compound & symmetry & case & functional & remark & result \\
\hline
rhombohedral ZnInGaO$_{4}$ (indium gallium zinc oxide) & R3m & Fe$_{\mathrm{Zn}}$, orientationally averaged, ordered configuration, 1×10²⁰ cm⁻³ defects in the +2 charge state with 4 unpaired electrons each, without scattering by free carriers & PBEsol (partly with r²SCAN force constants) + T-matrix and Boltzmann transport & the same calculation in r2SCAN missed its lab check on dopants that give free carriers; leaves out scattering by the defect's spin or reorientation; the real, disordered material conducts heat much less well & lattice thermal conductivity at 300 K with defect scattering from the mass difference only 23.1 W m⁻¹ K⁻¹ \\
reaction Ni(CH2CHCH2)(Cp)* + H* → Ni(Cp)* + CH3CHCH2* on Al/Ni-terminated NiAl(110) & - & - & RPBE//rev-vdW-DF2 & the path may rise further; only an estimate, as no saddle converged & activation energy relative to the separately adsorbed reactants 1.02 eV \\
t-HfO$_{2}$ (space group P42/nmc) with uncompensated vacancies on 3.12% of the O sublattice & - & pseudomorphic to the polar phase's (111) plane biaxially strained by 0%, adopting its own minimum-energy orientation, Hf$_{32}$O$_{62}$ cell & LDA & not checked against measurements & smallest of the three pseudocubic lattice parameters 4.995 angstrom; middle pseudocubic lattice parameter 4.995 angstrom; longest pseudocubic lattice constant 5.106 angstrom \\
α-quartz silica & P3$_{2}$21 & P$_{\mathrm{O}}$, total magnetization (μB): 1 for q = +4, 0 for q = +3, metastable minimum for q = +4 & HISS & it has rearranged away from the named sites; one charge is never the lowest (negative U); an unsure charge correction; such values missed their lab check & photon energy of vertical emission on electron capture at charge +4, if radiative 4.80 eV; E$_{abs}$ for hole photoemission to the valence band from q = +4 (vertical) 4.17 eV \\
reaction Ti(N(CH3)2)2Cl* + Al(CH3)3Cl* → Ti(N(CH3)2)2(CH3)Cl* + Al(CH3)2Cl* on Al-terminated γ-TiAl(110) & - & - & harmonic transition-state theory on RPBE//rev-vdW-DF2 & a lower minimum lies just before the saddle; only an estimate, as no saddle converged & log10 of the forward rate constant in s⁻¹ at 200 °C, per site at unit coverages -8.1; log10 of the forward rate constant in s⁻¹ at 300 °C, per site at unit coverages -4.5; log10 of the forward rate constant in s⁻¹ at 400 °C, per site at unit coverages -2.0 \\
monoclinic hafnium oxide & P2$_{1}$/c & Ru$_{\mathrm{Hf}}$ & r2SCAN & - & nearest-neighbour Ru–O distance, charge state +3 1.85 angstrom; displacement of Ru from the lattice site in charge state +3 0.05 angstrom; nearest-neighbour Ru–O distance, charge state -1 2.01 angstrom; displacement of Ru from the lattice site in charge state -1 0.21 angstrom; nearest-neighbour Ru–O distance, charge state -2 2.04 angstrom; displacement of Ru from the lattice site in charge state -2 0.31 angstrom \\
β-Si3N4(0001) with 6.0 Si-H and 6.0 NH per nm² & - & reaction N-H* + SiMe3(NMe2) → N-SiMe3* + HNMe2 (SiMe3(NMe2) = (dimethylamino)trimethylsilane), 1.50 nm² cell & optB88-vdW//r²SCAN+rVV10 & r2SCAN+rVV10 missed its lab check on barriers & activation energy E$_{a}$ referenced to the adsorbed state 2.11 eV; TS energy relative to separated reactants 1.39 eV \\
phosphorus–zinc neutral-atom pair in isolation & - & lowest state found, head-on (180° c.m. scattering), c.m. energies & scalar-relativistic Hartree-Fock & not checked against measurements & apsis of the collision at 1 eV 2.015 angstrom; apsis of the collision at 3 eV 1.800 angstrom; apsis of the collision at 10 eV 1.491 angstrom; apsis of the collision at 30 eV 1.197 angstrom; apsis of the collision at 100 eV 0.902 angstrom; apsis of the collision at 300 eV 0.691 angstrom \\
tetragonal MoSi$_{2}$ (molybdenum disilicide) & I4/mmm & Hf$_{\mathrm{Mo}}$ & r2SCAN & not checked against measurements & formation energy relative to the most stable Hf site in the extreme Mo-rich limit, where a native defect has zero formation energy 3.16 eV; formation energy relative to the most stable Hf site in the extreme Si-rich limit, where a native defect has zero formation energy 0.00 eV; relative formation energy of Hf (most stable site = 0) at chemical potentials midway between the two limits 0.00 eV \\
short-circuited capacitor of (100)-oriented tetragonal Hf$_{0.5}$Zr$_{0.5}$O$_{2}$ (space group P42/nmc) with (110)-oriented molybdenum electrodes & - & 8 cation planes thick, ordered alloy, clamped to the polar phase's lattice, pseudocubic indices, fourfold axis in the plane along the polar phase's long axis, bcc Mo strained to fit the film, abrupt single-domain model & LDA on r²SCAN+rVV10 geometries & not checked against measurements & energy relative to the same capacitor with the film in the polar phase 37 meV per formula unit; part of the energy relative to the polar capacitor that comes from the two interfaces and the field -0.20 J/m² \\
scandium–lead neutral-atom pair in isolation & - & lowest state found, head-on (180° c.m. scattering), c.m. energies & scalar-relativistic LDA & not checked against measurements & apsis of the collision at 300 eV 0.890 angstrom; apsis of the collision at 1000 eV 0.648 angstrom; apsis of the collision at 3000 eV 0.4584 angstrom \\
vacuum-separated Hf$_{0.5}$Zr$_{0.5}$O$_{2}$ (110) slab containing 6 cation planes and constructed from the tetragonal structure (space group P42/nmc) & - & 3.6 × 3.6 × 5.2 Å cell setting, Hf/Zr ordered in alternate layers, substitutional NH on 2 O site(s) per 26 Å² of each surface & HSE06 on r²SCAN+rVV10 geometries & not checked against measurements; it may have no barrier to the lower form; sensitive to the arrangement of H; only metastable; the k-mesh can miss a band edge & ionisation energy (mean of both faces) 5.98 eV; mean electron affinity of the two faces 1.77 eV; calculated E$_{gap}$ (counting any surface states) 4.21 eV \\
OH⁺ formation by elimination of neutral B(OH) from gas-phase B(OH)$_{2}$⁺ & - & - & ωB97M-V//ωB97X-D3(BJ) & not checked against measurements & ΔE$_{diss}$(0 K) 10.41 eV \\
HF on unpassivated, bare Cu(100) & - & undissociated, 0.99 molecules/nm² & r²SCAN+rVV10 & - & deformation energy of the surface 0.01 eV; E$_{def}$(adsorbate) 0.01 eV; adsorbate-surface interaction energy relative to the deformed fragments -0.27 eV; nonlocal dispersion component of E$_{ads}$ -0.08 eV; ZPE change on adsorption 0.02 eV; highest-frequency harmonic mode of the adsorbate 3701 cm⁻¹ \\
diamond cubic Si & Fd-3m & Al on Si's site next to S on Si's site, charge 0, spin 1/2, about Cs symmetry, nucleus: Si with 4 Si at 2.35 to 2.36 Å, 5.78 Å from the atom with the most spin & r²SCAN on HSE06 geometries & the isotropic part lacks core polarization & A$_{iso}$(²⁹Si) -27.6 MHz; anisotropic HF interaction constant b for ²⁹Si (defined by A∥ = a + 2b) -1.35 MHz \\
clean Ru(0001) & - & reaction [C2H3O2]* + Ru(EtCp)(dmpd) → dmpd* + [C2H3O2]Ru(EtCp)* (Ru(EtCp)(dmpd) = (2,4-dimethylpentadienyl)(ethylcyclopentadienyl)ruthenium) at a full inhibitor layer of acetic acid (bound by AcOH → C2H3O2* + ½ H2; 7.6 per nm²), 1.57 nm² surface unit cell, gas-phase pressure of 10 Pa & transition-state theory on optB88-vdW//r²SCAN+rVV10 & not checked against measurements; a surface atom is drawn up, over an unknown barrier; from a constrained structure, not a true saddle; its electronic state is in doubt; with estimated vibrations & log10[k(250 °C)/s⁻¹] for the adsorbed precursor state reacting -62.1 \\
the gas-phase dissociative ionization e⁻ + TaCl4(OCH2CF3) → TaCl4⁺ + OCH2CF3 + 2 e⁻ & - & - & B2GP-PLYP-D3(BJ)//ωB97X-D3(BJ) & not checked against measurements & thermochemical reaction threshold ΔE(0 K) 11.25 eV \\
an adatom of H on free-standing monolayer GaS & - & - & rev-vdW-DF2 & the same atoms are lower as another defect; not checked against measurements & neutral defect formation energy referenced to H$_{2}$ gas 1.78 eV \\
gaseous CF3CH2OH & - & name: 2,2,2-trifluoroethanol & B2GP-PLYP-D3(BJ)//ωB97X-D3(BJ) & - & vertical ionization energy 11.86 eV; adiabatic ionization potential 11.01 eV \\
a-InGaO (In:Ga = 1:5) & - & Ga atom (bonded to 5 O at 1.87 to 1.95 Å), defect-free, melt-quenched sample 2 & r2SCAN & such values missed their lab check; a learned potential made the glass & ⁷¹Ga quadrupolar coupling constant C_Q 7.4 MHz; EFG asymmetry parameter η 0.55 \\
pseudomorphic Fe overlayer on Pd(100) & - & - & PBEsol & the same calculation in r2SCAN+rVV10 missed its lab check on wetting & energy per atom to add ML 1, referenced to strain-free bulk metal (negative if wetting) 0.39 eV; ΔE per atom for adding monolayer 2 from unstrained bulk metal 0.09 eV; ΔE per atom for adding monolayer 3 from unstrained bulk metal 0.00 eV; first-monolayer wetting energy per unit area relative to the bulk metal (negative = wetting) 0.82 J/m^2; E$_{b}$ per atom at 1 ML vs. free atoms (positive = bound) 5.27 eV; energy per atom to bury the first monolayer beneath the top substrate layer -0.81 eV \\
the gas-phase abstraction WH2Cp2 + H → WHCp2 + H2 & - & - & PBE0-D3(BJ)//ωB97X-D3(BJ) & the same calculation in ωB97M-V missed its lab check on transition metals' reaction enthalpies; strong spin-orbit coupling is left out & enthalpy change from reactants to products at 298 K -119.0 kJ/mol \\
amorphous In-Ga-Zn oxide (In:Ga:Zn = 2:1:3) & - & In atom (bonded to 6 O; 2.81 Å from the defect) at interstitial H (charge +1; as a hydroxyl; nearest metals Zn at 2.4 Å, Zn at 2.4 Å, In at 2.7 Å, In at 2.8 Å and In at 2.8 Å) & LAK on r²SCAN geometries & such values missed their lab check, which had only other elements; a learned potential made the glass & ¹¹⁵In nuclear quadrupole coupling constant (C_Q) -345 MHz \\
AlMe2Cl adsorbed on bare RuAl(110) & - & coverage 1.00 per nm², intact & vdW-DF2 & the same calculation in r2SCAN+rVV10 missed its lab check; at best metastable, as a reacted form is lower in r2SCAN+rVV10 & E$_{ads}$ (vs. ½ [AlMe2Cl]2) -0.51 eV \\
natively oxidised molybdenum (modelled by amorphous MoO$_{3}$ with 4.1 OH per square nanometre) against amorphous SiO$_{2}$ with 4.1 OH per square nanometre & - & initial uptake of HfI4 with no inhibitor, at 10 Pa precursor & transition-state theory on rev-vdW-DF2//r²SCAN+rVV10 (no better than guessing on published processes) & this method missed its lab check on sticking probabilities; first steps on ideal surfaces, not a film's selectivity; one patch of a glass that a learned potential made; the reference surface relaxed to a lower form; the slab has a lower form; this approach missed its lab check on selectivity & log10 of the uptake rate ratio, surface-oxidized Mo versus SiO$_{2}$, 150 °C 0.0; log10 of the uptake rate ratio, surface-oxidized Mo versus SiO$_{2}$, 250 °C 0.0; log10 of the uptake rate ratio, surface-oxidized Mo versus SiO$_{2}$, 350 °C 0.1 \\
bare NiSi(010), in the setting Pnma, whose b is the shortest axis & - & surface Ni atom (bonded to 4 Si, and to C and Al of the adsorbate; 0.3 Å above the adsorbate-free surface's top heavy atom) beside intact adsorbed AlMe3, coverage 0.89 per nm² & r²SCAN ΔSCF on r²SCAN+rVV10 geometries & its lab check passed, but had no case like this; the thin slab distorts; the surface is metastable, as it has a lower form; at best metastable, as a reacted form is lower & nickel 2p3/2 core-electron binding energy shift (ΔCEBE) from the same level in the substrate -0.54 eV; initial-state Ni 2p3/2 chemical shift referenced to the substrate signal -0.51 eV; core-hole screening contribution to the Ni 2p3/2 BE shift relative to the substrate signal -0.03 eV \\
polar orthorhombic (Pca21) Hf0.5Zr0.5O2 with Al on 6.25% of the cation sites, compensating vacancies on 1.56% of the O sites and uncompensated vacancies on 1.56% of the O sites & - & stress-free, one quasi-random Hf15Zr15Al2O62 cell, uniform polarization reversal through the tetragonal structure & HSE06 on r²SCAN+rVV10 geometries & the tetragonal structure is distorted & calculated E$_{gap}$ (at the transition state) 2.07 eV \\
Ga$_{2}$O$_{3}$ with an amorphous structure & - & Ga atom (bonded to 5 O; 3.18 Å from the defect) at interstitial H (charge -1; as H on metal; nearest metals Ga at 1.5 Å, Ga at 1.9 Å, Ga at 2.9 Å, Ga at 3.2 Å and Ga at 3.3 Å) & HSE06 on r²SCAN geometries & such values missed their lab check; a learned potential made the glass; usually not the lowest form at this charge & ⁷¹Ga quadrupolar coupling constant C_Q -20.8 MHz \\
SiH$_{2}$I$_{2}$ on an unpassivated Ge(100) wafer surface, p(2×2) with buckled dimers & - & coverage 0.78 per nm², reacted: split into SiH2I (on Ge) and I (on Ge), 1 I-Si bond opened & ωB97M-V//r²SCAN+rVV10 & the same calculation in r2SCAN+rVV10 missed its lab check & reactive adsorption energy E$_{ads}$ vs. gas-phase adsorbate (more negative = stronger binding) -2.49 eV \\
a-InGaZnO (In:Ga:Zn = 4:2:3) & - & 11 O atoms (those within 4 Å of the defect) at interstitial H (charge -1; as H on metal; nearest metals Zn at 1.7 Å, In at 2.0 Å, Ga at 2.5 Å, Zn at 3.0 Å and In at 3.1 Å) & r2SCAN & not checked against measurements; a learned potential made the glass; usually not the lowest form at this charge; includes a lasting rearrangement of the glass; without the cell's charged background, about 0.2 eV higher per unit of positive charge & mean initial-state ΔE$_{B}$(O 1s) relative to the same atoms with no defect -0.19 eV \\
gaseous AlEt3(PH3) & - & - & PBE0-D3(BJ) & - & Al-C bond distance, center to ligand 1.983 angstrom; Al-P bond distance, center to ligand 2.585 angstrom; IAO charge on the central Al 0.91 e; Bader charge of the central Al atom 2.29 e \\
In$_{2}$O$_{3}$ with an amorphous structure & - & O atom (neighbours In at 2.10 Å (which has 5 O), In at 2.17 Å (5 O), In at 2.27 Å (5 O), In at 2.39 Å (6 O); 2.72 Å from the defect) at an O vacancy (charge 0; the missing O was bonded to 4 In; nearest metals In at 2.0 Å, In at 2.0 Å, In at 2.4 Å, In at 2.7 Å and In at 4.0 Å) & r²SCAN with half a core hole & such values missed their lab check; a learned potential made the glass; it may ionize in a larger cell & E$_{onset}$(with defect) − E$_{onset}$(without defect) for the same atom's O K-edge absorption -0.26 eV; O K-edge NEXAFS centroid shift referenced to the same atom without the defect -0.36 eV \\